Relaxed structures from a DFT study of these cases:
- a 2-atom Re cluster on bare tetragonal W2N(001), of the β-Mo2N type
- a single Re adatom on bare tetragonal W2N(001), of the β-Mo2N type
- a 3-atom Re cluster on bare tetragonal W2N(001), of the β-Mo2N type

They can include metastable forms and reference structures, such as a clean host or a free molecule. Learned potentials proposed many of the starting structures, and made any amorphous part.

A slab (N32ReW64, net moment 0.5 μB), relaxed in PBEsol with the first 48 atoms held:
97
Lattice="12.1025 0 0 0 12.1025 0 0 0 24.8" pbc="T T F"
W 3.026 0 2
W 9.077 0 2
W 0 3.026 2
W 6.051 3.026 2
W 3.026 6.051 2
W 9.077 6.051 2
W 0 9.077 2
W 6.051 9.077 2
N 4.538 1.513 2.143
N 10.59 1.513 2.143
N 1.513 4.538 2.143
N 7.564 4.538 2.143
N 4.538 7.564 2.143
N 10.59 7.564 2.143
N 1.513 10.59 2.143
N 7.564 10.59 2.143
W 0 0 2.286
W 6.051 0 2.286
W 3.026 3.026 2.286
W 9.077 3.026 2.286
W 0 6.051 2.286
W 6.051 6.051 2.286
W 3.026 9.077 2.286
W 9.077 9.077 2.286
W 1.513 1.513 3.96
W 7.564 1.513 3.96
W 4.538 4.538 3.96
W 10.59 4.538 3.96
W 1.513 7.564 3.96
W 7.564 7.564 3.96
W 4.538 10.59 3.96
W 10.59 10.59 3.96
N 3.026 0 4.103
N 9.077 0 4.103
N 0 3.026 4.103
N 6.051 3.026 4.103
N 3.026 6.051 4.103
N 9.077 6.051 4.103
N 0 9.077 4.103
N 6.051 9.077 4.103
W 4.538 1.513 4.246
W 10.59 1.513 4.246
W 1.513 4.538 4.246
W 7.564 4.538 4.246
W 4.538 7.564 4.246
W 10.59 7.564 4.246
W 1.513 10.59 4.246
W 7.564 10.59 4.246
W 0.019 0.024 6.095
W 6.038 0.039 6.103
N 1.512 1.517 6.064
N 7.569 1.517 6.062
W 3.04 3.027 6.123
W 9.074 3.03 6.127
N 4.542 4.532 6.066
N 10.586 4.543 6.058
W 0.054 5.986 6.067
W 6.051 6.045 6.121
N 1.513 7.56 6.055
N 7.551 7.568 6.086
W 3.018 9.074 6.125
N 4.538 10.605 6.057
N 10.559 10.566 6.08
W 3.036 0.018 6.311
W 0.022 3.039 6.317
W 6.059 3.029 6.328
W 3.02 6.045 6.316
W 9.031 6.047 6.34
W 0.001 9.11 6.315
W 6.003 9.069 6.308
W 9.05 9.079 6.301
W 9.1 12.1 6.335
W 4.536 1.51 7.971
W 10.591 1.53 7.957
W 1.522 4.538 7.975
W 7.569 4.528 7.975
W 4.496 7.547 7.958
W 10.669 7.49 7.959
W 1.51 10.609 7.95
W 4.486 10.599 8.05
W 7.583 1.5 8.06
W 1.561 1.557 8.062
W 4.518 4.532 8.063
W 10.59 4.537 8.054
W 1.502 7.578 8.05
W 7.401 7.568 8.142
W 7.416 10.544 8.055
W 10.729 10.722 8.107
N 6.009 0.036 8.308
N 0.081 0.106 8.331
N 3.044 3.037 8.344
N 9.078 3.027 8.332
N 0.058 5.989 8.307
N 6.007 6.007 8.326
N 3.007 9.076 8.321
Re 9.452 9.031 9.379
N 7.516 9.113 9.412

A slab (N32ReW64, net moment 1.2 μB), relaxed in r2SCAN+rVV10 with the first 48 atoms held:
97
Lattice="12.1025 0 0 0 12.1025 0 0 0 24.8" pbc="T T F"
W 3.026 0 2
W 9.077 0 2
W 0 3.026 2
W 6.051 3.026 2
W 3.026 6.051 2
W 9.077 6.051 2
W 0 9.077 2
W 6.051 9.077 2
N 4.538 1.513 2.143
N 10.59 1.513 2.143
N 1.513 4.538 2.143
N 7.564 4.538 2.143
N 4.538 7.564 2.143
N 10.59 7.564 2.143
N 1.513 10.59 2.143
N 7.564 10.59 2.143
W 0 0 2.286
W 6.051 0 2.286
W 3.026 3.026 2.286
W 9.077 3.026 2.286
W 0 6.051 2.286
W 6.051 6.051 2.286
W 3.026 9.077 2.286
W 9.077 9.077 2.286
W 1.513 1.513 3.96
W 7.564 1.513 3.96
W 4.538 4.538 3.96
W 10.59 4.538 3.96
W 1.513 7.564 3.96
W 7.564 7.564 3.96
W 4.538 10.59 3.96
W 10.59 10.59 3.96
N 3.026 0 4.103
N 9.077 0 4.103
N 0 3.026 4.103
N 6.051 3.026 4.103
N 3.026 6.051 4.103
N 9.077 6.051 4.103
N 0 9.077 4.103
N 6.051 9.077 4.103
W 4.538 1.513 4.246
W 10.59 1.513 4.246
W 1.513 4.538 4.246
W 7.564 4.538 4.246
W 4.538 7.564 4.246
W 10.59 7.564 4.246
W 1.513 10.59 4.246
W 7.564 10.59 4.246
W 0.008 0.016 6.113
W 6.04 0.039 6.105
N 1.51 1.512 6.072
N 7.573 1.52 6.067
W 3.037 3.03 6.133
W 9.075 3.032 6.133
N 4.536 4.531 6.07
N 10.589 4.54 6.063
W 0.043 5.992 6.068
W 6.044 6.049 6.119
N 1.514 7.564 6.063
N 7.543 7.561 6.083
W 3.027 9.071 6.136
N 4.546 10.605 6.064
N 10.559 10.569 6.086
W 9.024 9.106 6.236
W 3.042 0.019 6.331
W 0.024 3.043 6.339
W 6.057 3.028 6.347
W 3.018 6.047 6.338
W -0.001 9.106 6.337
W 6.006 9.065 6.336
W 9.04 6.059 6.355
W 9.098 12.091 6.356
W 4.54 1.504 7.98
W 10.584 1.533 7.961
W 1.51 4.55 7.983
W 7.564 4.532 7.976
W 4.509 7.543 7.963
W 10.646 7.537 7.988
W 7.483 10.52 8.04
W 1.522 10.611 7.955
W 1.554 1.544 8.077
W 7.574 1.494 8.073
W 4.525 4.531 8.076
W 10.588 4.541 8.068
W 1.509 7.582 8.066
W 7.481 7.572 8.149
W 4.49 10.598 8.067
W 10.725 10.69 8.139
N 6.03 0.013 8.326
N 0.036 6.016 8.315
N 6.033 6.032 8.337
N 0.069 0.091 8.363
N 3.042 3.039 8.363
N 9.073 3.029 8.356
N 3.014 9.073 8.358
N 7.639 9.105 9.43
Re 9.552 9.029 9.567

A slab (N32ReW64, net moment 0.8 μB), relaxed in RPBE with the first 48 atoms held:
97
Lattice="12.1025 0 0 0 12.1025 0 0 0 24.8" pbc="T T F"
W 3.026 0 2
W 9.077 0 2
W 0 3.026 2
W 6.051 3.026 2
W 3.026 6.051 2
W 9.077 6.051 2
W 0 9.077 2
W 6.051 9.077 2
N 4.538 1.513 2.143
N 10.59 1.513 2.143
N 1.513 4.538 2.143
N 7.564 4.538 2.143
N 4.538 7.564 2.143
N 10.59 7.564 2.143
N 1.513 10.59 2.143
N 7.564 10.59 2.143
W 0 0 2.286
W 6.051 0 2.286
W 3.026 3.026 2.286
W 9.077 3.026 2.286
W 0 6.051 2.286
W 6.051 6.051 2.286
W 3.026 9.077 2.286
W 9.077 9.077 2.286
W 1.513 1.513 3.96
W 7.564 1.513 3.96
W 4.538 4.538 3.96
W 10.59 4.538 3.96
W 1.513 7.564 3.96
W 7.564 7.564 3.96
W 4.538 10.59 3.96
W 10.59 10.59 3.96
N 3.026 0 4.103
N 9.077 0 4.103
N 0 3.026 4.103
N 6.051 3.026 4.103
N 3.026 6.051 4.103
N 9.077 6.051 4.103
N 0 9.077 4.103
N 6.051 9.077 4.103
W 4.538 1.513 4.246
W 10.59 1.513 4.246
W 1.513 4.538 4.246
W 7.564 4.538 4.246
W 4.538 7.564 4.246
W 10.59 7.564 4.246
W 1.513 10.59 4.246
W 7.564 10.59 4.246
N 1.513 1.515 6.131
N 7.571 1.515 6.128
N 4.537 4.533 6.131
N 10.589 4.54 6.122
W 0.036 5.999 6.148
N 1.512 7.563 6.123
N 7.551 7.566 6.145
N 4.542 10.6 6.125
N 10.569 10.583 6.127
W 6.043 0.024 6.187
W 12.101 0.004 6.188
W 3.034 3.024 6.21
W 9.08 3.027 6.208
W 6.044 6.051 6.206
W 3.024 9.072 6.21
W 9.029 9.118 6.252
W 3.029 0.007 6.403
W 0.009 3.03 6.411
W 6.059 3.029 6.417
W 3.023 6.049 6.408
W 9.052 6.066 6.424
W 6.024 9.072 6.409
W 12.091 9.098 6.414
W 9.099 12.097 6.428
W 4.539 1.51 8.089
W 10.584 1.527 8.083
W 1.511 4.546 8.091
W 7.564 4.535 8.088
W 4.514 7.551 8.076
W 10.629 7.559 8.13
W 7.538 10.501 8.141
W 1.521 10.603 8.076
W 1.54 1.533 8.171
W 7.559 1.498 8.167
W 4.529 4.533 8.171
W 10.589 4.536 8.162
W 1.502 7.572 8.161
W 7.505 7.569 8.243
W 4.504 10.609 8.161
W 10.678 10.642 8.253
N 6.041 0.001 8.461
N 0.041 0.06 8.475
N 3.034 3.031 8.495
N 9.071 3.025 8.49
N 0.023 6.021 8.453
N 6.037 6.036 8.482
N 3.018 9.074 8.481
N 7.68 9.083 9.578
Re 9.59 9.02 9.804

A slab (N32Re2W64), relaxed in PBEsol with the first 48 atoms held:
98
Lattice="12.1025 0 0 0 12.1025 0 0 0 24.8" pbc="T T F"
W 3.026 0 2
W 9.077 0 2
W 0 3.026 2
W 6.051 3.026 2
W 3.026 6.051 2
W 9.077 6.051 2
W 0 9.077 2
W 6.051 9.077 2
N 4.538 1.513 2.143
N 10.59 1.513 2.143
N 1.513 4.538 2.143
N 7.564 4.538 2.143
N 4.538 7.564 2.143
N 10.59 7.564 2.143
N 1.513 10.59 2.143
N 7.564 10.59 2.143
W 0 0 2.286
W 6.051 0 2.286
W 3.026 3.026 2.286
W 9.077 3.026 2.286
W 0 6.051 2.286
W 6.051 6.051 2.286
W 3.026 9.077 2.286
W 9.077 9.077 2.286
W 1.513 1.513 3.96
W 7.564 1.513 3.96
W 4.538 4.538 3.96
W 10.59 4.538 3.96
W 1.513 7.564 3.96
W 7.564 7.564 3.96
W 4.538 10.59 3.96
W 10.59 10.59 3.96
N 3.026 0 4.103
N 9.077 0 4.103
N 0 3.026 4.103
N 6.051 3.026 4.103
N 3.026 6.051 4.103
N 9.077 6.051 4.103
N 0 9.077 4.103
N 6.051 9.077 4.103
W 4.538 1.513 4.246
W 10.59 1.513 4.246
W 1.513 4.538 4.246
W 7.564 4.538 4.246
W 4.538 7.564 4.246
W 10.59 7.564 4.246
W 1.513 10.59 4.246
W 7.564 10.59 4.246
W -0.001 0.01 6.114
W 6.015 0.009 6.11
N 1.513 1.511 6.059
N 7.548 1.509 6.06
W 3.034 2.99 6.11
W 9.077 3.007 6.112
N 4.534 4.522 6.06
N 10.622 4.538 6.067
W 0.129 5.951 6.122
W 6.033 6.051 6.112
N 1.537 7.552 6.07
N 7.564 7.596 6.067
W 3.036 9.076 6.114
W 8.977 9.206 6.122
N 4.536 10.59 6.059
N 10.578 10.614 6.07
W 9.063 0.024 6.325
W 6.024 2.999 6.315
W 12.082 3.03 6.34
W 3.05 6.038 6.325
W 9.011 5.986 6.283
W 0.073 9.15 6.295
W 6.055 9.056 6.34
W 3.022 12.099 6.332
W 10.586 7.56 7.786
W 4.54 1.514 7.985
W 10.608 1.516 7.961
W 7.538 4.512 7.958
W 4.542 7.583 7.961
W 1.51 10.587 7.974
W 1.519 1.546 8.058
W 7.52 1.515 8.057
W 4.54 4.494 8.057
W 10.46 4.488 8.111
W 1.548 4.62 8.08
W 7.514 7.435 8.111
W 1.541 7.543 8.127
W 4.571 10.595 8.058
W 7.645 10.625 8.08
W 10.569 10.619 8.126
N 0.012 0.007 8.309
N 6.035 -0.001 8.331
N 3.025 3.009 8.331
N 9.027 2.959 8.336
N 5.984 6.002 8.336
N 3.033 9.088 8.309
N 1.315 6.05 9.429
N 9.075 10.392 9.429
Re 11.492 6.241 9.546
Re 9.267 8.467 9.546

A slab (N32Re2W64, net moment 0.3 μB), relaxed in r2SCAN+rVV10 with the first 48 atoms held:
98
Lattice="12.1025 0 0 0 12.1025 0 0 0 24.8" pbc="T T F"
W 3.026 0 2
W 9.077 0 2
W 0 3.026 2
W 6.051 3.026 2
W 3.026 6.051 2
W 9.077 6.051 2
W 0 9.077 2
W 6.051 9.077 2
N 4.538 1.513 2.143
N 10.59 1.513 2.143
N 1.513 4.538 2.143
N 7.564 4.538 2.143
N 4.538 7.564 2.143
N 10.59 7.564 2.143
N 1.513 10.59 2.143
N 7.564 10.59 2.143
W 0 0 2.286
W 6.051 0 2.286
W 3.026 3.026 2.286
W 9.077 3.026 2.286
W 0 6.051 2.286
W 6.051 6.051 2.286
W 3.026 9.077 2.286
W 9.077 9.077 2.286
W 1.513 1.513 3.96
W 7.564 1.513 3.96
W 4.538 4.538 3.96
W 10.59 4.538 3.96
W 1.513 7.564 3.96
W 7.564 7.564 3.96
W 4.538 10.59 3.96
W 10.59 10.59 3.96
N 3.026 0 4.103
N 9.077 0 4.103
N 0 3.026 4.103
N 6.051 3.026 4.103
N 3.026 6.051 4.103
N 9.077 6.051 4.103
N 0 9.077 4.103
N 6.051 9.077 4.103
W 4.538 1.513 4.246
W 10.59 1.513 4.246
W 1.513 4.538 4.246
W 7.564 4.538 4.246
W 4.538 7.564 4.246
W 10.59 7.564 4.246
W 1.513 10.59 4.246
W 7.564 10.59 4.246
W 0.001 0.005 6.113
W 6.016 0.004 6.111
N 1.511 1.507 6.061
N 7.549 1.509 6.063
W 3.029 2.99 6.111
W 9.079 3.008 6.114
N 4.535 4.523 6.064
N 10.621 4.544 6.071
W 0.119 5.97 6.124
W 6.034 6.054 6.115
N 1.537 7.559 6.072
N 7.569 7.595 6.071
W 3.031 9.077 6.112
W 8.997 9.194 6.122
N 4.533 10.588 6.061
N 10.586 10.613 6.072
W 9.059 0.021 6.339
W 6.024 2.998 6.329
W 3.048 6.034 6.339
W 9.03 6.004 6.315
W 0.056 9.131 6.33
W 12.085 3.034 6.351
W 6.059 9.059 6.351
W 3.022 12.099 6.35
W 10.573 7.549 7.88
W 4.54 1.515 7.987
W 10.611 1.512 7.957
W 7.538 4.513 7.951
W 4.538 7.585 7.958
W 1.505 10.583 7.979
W 1.52 1.549 8.068
W 7.521 1.523 8.067
W 4.549 4.496 8.067
W 10.47 4.465 8.125
W 1.542 4.61 8.076
W 7.49 7.445 8.125
W 1.551 7.543 8.138
W 4.574 10.598 8.068
W 7.635 10.62 8.075
W 10.569 10.626 8.138
N 0.013 0.007 8.327
N 6.039 0.001 8.349
N 3.027 3.013 8.348
N 3.033 9.091 8.327
N 9.026 2.956 8.367
N 5.982 6.001 8.368
N 1.361 6.037 9.44
N 9.061 10.438 9.439
Re 11.545 6.172 9.587
Re 9.198 8.519 9.587

A slab (N32Re2W64), relaxed in RPBE with the first 48 atoms held:
98
Lattice="12.1025 0 0 0 12.1025 0 0 0 24.8" pbc="T T F"
W 3.026 0 2
W 9.077 0 2
W 0 3.026 2
W 6.051 3.026 2
W 3.026 6.051 2
W 9.077 6.051 2
W 0 9.077 2
W 6.051 9.077 2
N 4.538 1.513 2.143
N 10.59 1.513 2.143
N 1.513 4.538 2.143
N 7.564 4.538 2.143
N 4.538 7.564 2.143
N 10.59 7.564 2.143
N 1.513 10.59 2.143
N 7.564 10.59 2.143
W 0 0 2.286
W 6.051 0 2.286
W 3.026 3.026 2.286
W 9.077 3.026 2.286
W 0 6.051 2.286
W 6.051 6.051 2.286
W 3.026 9.077 2.286
W 9.077 9.077 2.286
W 1.513 1.513 3.96
W 7.564 1.513 3.96
W 4.538 4.538 3.96
W 10.59 4.538 3.96
W 1.513 7.564 3.96
W 7.564 7.564 3.96
W 4.538 10.59 3.96
W 10.59 10.59 3.96
N 3.026 0 4.103
N 9.077 0 4.103
N 0 3.026 4.103
N 6.051 3.026 4.103
N 3.026 6.051 4.103
N 9.077 6.051 4.103
N 0 9.077 4.103
N 6.051 9.077 4.103
W 4.538 1.513 4.246
W 10.59 1.513 4.246
W 1.513 4.538 4.246
W 7.564 4.538 4.246
W 4.538 7.564 4.246
W 10.59 7.564 4.246
W 1.513 10.59 4.246
W 7.564 10.59 4.246
N 1.512 1.512 6.124
N 7.551 1.509 6.123
N 4.534 4.525 6.123
N 10.615 4.533 6.115
N 1.532 7.552 6.131
N 7.559 7.589 6.115
N 4.538 10.589 6.123
N 10.578 10.609 6.13
W 6.022 0.007 6.19
W 12.097 0.011 6.197
W 3.032 2.997 6.19
W 9.086 3.015 6.188
W 0.111 5.958 6.167
W 6.04 6.06 6.188
W 3.036 9.071 6.197
W 8.983 9.188 6.167
W 9.063 0.017 6.416
W 6.029 3.003 6.398
W 12.081 3.027 6.429
W 3.043 6.038 6.416
W 9.034 6.008 6.374
W 0.054 9.13 6.383
W 6.052 9.056 6.428
W 3.02 12.097 6.419
W 10.582 7.557 7.968
W 4.537 1.511 8.098
W 10.606 1.519 8.076
W 7.545 4.52 8.065
W 4.545 7.581 8.076
W 1.506 10.583 8.085
W 1.52 1.537 8.164
W 7.522 1.522 8.16
W 4.548 4.496 8.16
W 10.494 4.513 8.231
W 1.523 4.62 8.191
W 1.53 7.539 8.234
W 7.539 7.468 8.231
W 4.563 10.597 8.164
W 7.646 10.6 8.191
W 10.564 10.607 8.234
N 0.007 0.001 8.466
N 3.02 3.02 8.483
N 9.042 2.974 8.478
N 6 6.016 8.478
N 3.027 9.084 8.466
N 6.046 12.097 8.482
N 1.321 6.056 9.586
N 9.082 10.398 9.586
Re 11.488 6.227 9.759
Re 9.252 8.462 9.759

A slab (N32Re3W64), relaxed in PBEsol with the first 48 atoms held:
99
Lattice="12.1025 0 0 0 12.1025 0 0 0 24.8" pbc="T T F"
W 3.026 0 2
W 9.077 0 2
W 0 3.026 2
W 6.051 3.026 2
W 3.026 6.051 2
W 9.077 6.051 2
W 0 9.077 2
W 6.051 9.077 2
N 4.538 1.513 2.143
N 10.59 1.513 2.143
N 1.513 4.538 2.143
N 7.564 4.538 2.143
N 4.538 7.564 2.143
N 10.59 7.564 2.143
N 1.513 10.59 2.143
N 7.564 10.59 2.143
W 0 0 2.286
W 6.051 0 2.286
W 3.026 3.026 2.286
W 9.077 3.026 2.286
W 0 6.051 2.286
W 6.051 6.051 2.286
W 3.026 9.077 2.286
W 9.077 9.077 2.286
W 1.513 1.513 3.96
W 7.564 1.513 3.96
W 4.538 4.538 3.96
W 10.59 4.538 3.96
W 1.513 7.564 3.96
W 7.564 7.564 3.96
W 4.538 10.59 3.96
W 10.59 10.59 3.96
N 3.026 0 4.103
N 9.077 0 4.103
N 0 3.026 4.103
N 6.051 3.026 4.103
N 3.026 6.051 4.103
N 9.077 6.051 4.103
N 0 9.077 4.103
N 6.051 9.077 4.103
W 4.538 1.513 4.246
W 10.59 1.513 4.246
W 1.513 4.538 4.246
W 7.564 4.538 4.246
W 4.538 7.564 4.246
W 10.59 7.564 4.246
W 1.513 10.59 4.246
W 7.564 10.59 4.246
W 12.099 0.021 6.094
N 1.499 1.532 6.055
N 7.542 1.494 6.073
W 3.001 3.037 6.097
W 9.101 3.014 6.097
N 10.604 4.519 6.055
N 4.561 4.557 6.073
W 0.003 6.03 6.094
N 1.515 7.559 6.053
N 7.556 7.568 6.117
W 2.994 9.102 6.103
W 9.108 9.052 6.103
N 4.546 10.586 6.117
N 10.587 10.595 6.053
W 2.998 0.038 6.277
W 9.134 0.078 6.29
W 0 3.026 6.317
W 6.051 3.026 6.312
W 2.969 5.973 6.29
W 9.105 6.014 6.277
W 6.085 6.093 6.265
W 0 9.077 6.267
W 6.018 12.06 6.265
W 6.051 9.077 6.475
W 10.709 7.552 7.948
W 1.393 10.602 7.948
W 1.521 1.486 8.049
W 4.52 1.548 7.962
W 10.606 1.522 7.963
W 1.496 4.529 7.963
W 7.582 4.503 7.962
W 10.581 4.565 8.048
W 1.437 7.519 8.041
W 4.36 7.577 7.98
W 7.742 10.577 7.98
W 10.665 10.635 8.041
W 7.689 1.626 8.075
W 4.414 4.425 8.075
W 8.012 7.605 8.159
W 4.09 10.549 8.159
N 0 0.066 8.339
N 0 5.986 8.339
N 2.922 2.99 8.39
N 9.181 3.062 8.389
N 2.73 9.025 8.386
N 9.373 9.128 8.386
Re 6.086 6.147 9.131
Re 6.017 12.007 9.131
Re 6.051 9.077 9.32
N 7.035 7.598 10.035
N 5.068 10.556 10.035

A slab (N32Re3W64), relaxed in r2SCAN+rVV10 with the first 48 atoms held:
99
Lattice="12.1025 0 0 0 12.1025 0 0 0 24.8" pbc="T T F"
W 3.026 0 2
W 9.077 0 2
W 0 3.026 2
W 6.051 3.026 2
W 3.026 6.051 2
W 9.077 6.051 2
W 0 9.077 2
W 6.051 9.077 2
N 4.538 1.513 2.143
N 10.59 1.513 2.143
N 1.513 4.538 2.143
N 7.564 4.538 2.143
N 4.538 7.564 2.143
N 10.59 7.564 2.143
N 1.513 10.59 2.143
N 7.564 10.59 2.143
W 0 0 2.286
W 6.051 0 2.286
W 3.026 3.026 2.286
W 9.077 3.026 2.286
W 0 6.051 2.286
W 6.051 6.051 2.286
W 3.026 9.077 2.286
W 9.077 9.077 2.286
W 1.513 1.513 3.96
W 7.564 1.513 3.96
W 4.538 4.538 3.96
W 10.59 4.538 3.96
W 1.513 7.564 3.96
W 7.564 7.564 3.96
W 4.538 10.59 3.96
W 10.59 10.59 3.96
N 3.026 0 4.103
N 9.077 0 4.103
N 0 3.026 4.103
N 6.051 3.026 4.103
N 3.026 6.051 4.103
N 9.077 6.051 4.103
N 0 9.077 4.103
N 6.051 9.077 4.103
W 4.538 1.513 4.246
W 10.59 1.513 4.246
W 1.513 4.538 4.246
W 7.564 4.538 4.246
W 4.538 7.564 4.246
W 10.59 7.564 4.246
W 1.513 10.59 4.246
W 7.564 10.59 4.246
W -0.001 0.019 6.1
N 1.495 1.533 6.06
N 7.542 1.492 6.073
W 3.002 3.039 6.094
W 9.1 3.012 6.094
N 10.608 4.519 6.06
N 4.561 4.559 6.073
W 0 6.032 6.1
N 1.521 7.565 6.06
N 7.548 7.563 6.125
W 9.104 9.044 6.106
W 2.998 9.109 6.107
N 4.554 10.591 6.125
N 10.582 10.589 6.06
W 3.001 0.044 6.293
W 9.146 0.09 6.307
W 0 3.025 6.338
W 6.051 3.026 6.33
W 2.957 5.961 6.307
W 9.102 6.007 6.292
W 6.085 6.091 6.261
W 0 9.077 6.282
W 6.017 12.062 6.261
W 6.051 9.077 6.485
W 4.528 1.543 7.967
W 10.602 1.523 7.969
W 1.5 4.528 7.969
W 7.575 4.508 7.967
W 4.38 7.58 7.977
W 10.715 7.551 7.959
W 1.387 10.603 7.959
W 7.722 10.574 7.977
W 1.532 1.48 8.06
W 7.683 1.627 8.087
W 4.419 4.424 8.087
W 10.57 4.571 8.06
W 1.436 7.517 8.055
W 10.666 10.637 8.055
W 8.037 7.599 8.173
W 4.064 10.554 8.173
N 0.002 0.075 8.369
N 2.925 2.986 8.415
N 9.177 3.065 8.414
N 12.1 5.976 8.369
N 2.723 9.012 8.416
N 9.379 9.142 8.416
Re 6.088 6.145 9.149
Re 6.014 12.009 9.149
Re 6.051 9.077 9.333
N 7.048 7.605 10.047
N 5.054 10.548 10.047

A slab (N32Re3W64), relaxed in RPBE with the first 48 atoms held:
99
Lattice="12.1025 0 0 0 12.1025 0 0 0 24.8" pbc="T T F"
W 3.026 0 2
W 9.077 0 2
W 0 3.026 2
W 6.051 3.026 2
W 3.026 6.051 2
W 9.077 6.051 2
W 0 9.077 2
W 6.051 9.077 2
N 4.538 1.513 2.143
N 10.59 1.513 2.143
N 1.513 4.538 2.143
N 7.564 4.538 2.143
N 4.538 7.564 2.143
N 10.59 7.564 2.143
N 1.513 10.59 2.143
N 7.564 10.59 2.143
W 0 0 2.286
W 6.051 0 2.286
W 3.026 3.026 2.286
W 9.077 3.026 2.286
W 0 6.051 2.286
W 6.051 6.051 2.286
W 3.026 9.077 2.286
W 9.077 9.077 2.286
W 1.513 1.513 3.96
W 7.564 1.513 3.96
W 4.538 4.538 3.96
W 10.59 4.538 3.96
W 1.513 7.564 3.96
W 7.564 7.564 3.96
W 4.538 10.59 3.96
W 10.59 10.59 3.96
N 3.026 0 4.103
N 9.077 0 4.103
N 0 3.026 4.103
N 6.051 3.026 4.103
N 3.026 6.051 4.103
N 9.077 6.051 4.103
N 0 9.077 4.103
N 6.051 9.077 4.103
W 4.538 1.513 4.246
W 10.59 1.513 4.246
W 1.513 4.538 4.246
W 7.564 4.538 4.246
W 4.538 7.564 4.246
W 10.59 7.564 4.246
W 1.513 10.59 4.246
W 7.564 10.59 4.246
N 1.504 1.517 6.123
N 7.537 1.494 6.147
N 10.598 4.534 6.122
N 4.565 4.556 6.148
N 1.519 7.562 6.111
N 7.565 7.554 6.11
W 2.998 9.1 6.145
W 9.105 9.053 6.145
N 4.538 10.6 6.11
N 10.583 10.591 6.111
W 12.095 0.002 6.185
W 2.997 3.035 6.167
W 9.106 3.015 6.166
W 0.008 6.049 6.186
W 9.122 0.07 6.383
W 0 3.026 6.41
W 6.051 3.025 6.409
W 2.98 5.981 6.383
W 6.077 6.08 6.367
W 9.123 6.069 6.393
W -0.001 9.076 6.382
W 6.05 9.077 6.389
W 2.98 12.085 6.393
W 6.026 12.073 6.367
W 4.545 1.518 8.093
W 10.597 1.518 8.083
W 1.507 4.533 8.083
W 7.56 4.534 8.092
W 1.475 7.51 8.142
W 4.509 7.626 8.114
W 10.635 7.562 8.061
W 7.596 10.531 8.111
W 1.466 10.592 8.06
W 10.627 10.643 8.141
W 1.525 1.486 8.158
W 7.675 1.62 8.197
W 4.43 4.431 8.198
W 10.579 4.565 8.158
W 7.693 7.661 8.217
W 4.406 10.496 8.219
N 2.853 9.049 8.418
N 9.248 9.105 8.419
N 0.002 0.035 8.499
N 2.938 2.985 8.548
N 9.165 3.066 8.547
N 12.1 6.016 8.5
Re 6.093 6.13 9.459
Re 6.012 12.019 9.458
Re 6.048 9.07 9.934
N 6.945 7.521 10.538
N 5.151 10.629 10.527
